Calculated properties

V₂NaRb₃O₇ (space group C222₁) was studied in DFT-r2SCAN, where its net spin moment equals 0.00 μ_B/atom.

Within PW91, TiCrCO (space group Cm) is found to have a D(E) averaged from about 0.4 eV below to about 0.4 eV above EF of 0.660 states/eV per atom.

FeLi₂O₃ (space group Cmc2₁) was studied in DFT-PBEsol, where its unit-cell edge length a equals 8.997 Å, its cell length b equals 5.599 Å, its unit-cell parameter c equals 5.027 Å, its calculated density equals 3.088 g/cm3 and its mean NN distance equals 1.810 Å.

Within DFT-PBEsol, AlGa₂P₃ (space group Cc) (+2.25% uniaxial deformation along [001]) is found to have an atomic volume of 20.5 Å3/atom.

A two-dimensional (2D) nanosheet of ordered ZrS₀.₂₅Se₁.₇₅ (under an in-plane biaxial strain of -1.5%) was studied in WC, where its ionization potential equals 5.57 eV.

boron nitride (BN) (space group P6̄m2) was studied in r2SCAN+rVV10, where its lowest optical phonon frequency at Γ (imaginary shown as negative) equals 55.03 cm⁻¹.

GaSc₂YN₄ (space group R3̄m) (R3̄m-ordered, unlike-pair fraction 20%) was studied in DFT-PBE, where its reciprocal of the direction-averaged inverse hole effective mass equals 0.639 mₑ and its total energy with respect to the R3m configuration with 20% unlike-atom pairs equals 0.396 meV atom⁻¹.

Zr2NbN3 (space group P-6m2) was studied in DFT-PBE, where its heat of formation equals -1.28 eV atom⁻¹.

HfTaSi2 (space group Pmmm) was studied in AM05, where its D(E) averaged from about 0.2 eV below to about 0.2 eV above EF equals 0.493 states/eV per atom and its Fermi-surface average of vF equals 6.021 10⁵ m/s.

Within PBE0, Ba3NAs (space group Pm-3m) (+1% uniaxial strain along [111], other dimensions held) is found to have a calculated direct band gap of 0.887 eV.

KInP2S7 (space group C2) (-2.25% biaxial strain in the (001) plane, other dimensions held) was studied in HSE06@PBE, where its calculated direct band gap equals 3.056 eV.

A-site-ordered perovskite calcium copper ruthenate was studied in SevenNet-l3i5 (machine-learned potential), where its heat of formation equals -1.05 eV atom⁻¹.

Within DFT (LDA), NiCo₄Si₁₀ (space group R3̄m) (-4.5% equibiaxial strain in (101̄0)) is found to have a D(E) averaged from about 0.4 eV below to about 0.4 eV above EF of 0.290 states/eV per atom.

TiSiC₂ (space group P3m1) was studied in MACE-MPA-0 (machine-learned potential), where its atomic volume equals 11.8 Å3/atom.

CdZnO2 (space group P-4m2) (-1.5% uniaxial strain along [100]) was studied in DFT-PBE, where its atomic volume equals 14.4 Å3/atom.

Within PET-OMat-S (machine-learned potential), ordered Sr₀.₅Ca₀.₅RuO₃ (space group I4̄2m) (P = 12 GPa) is found to have an atomic volume of 11.3 Å3/atom.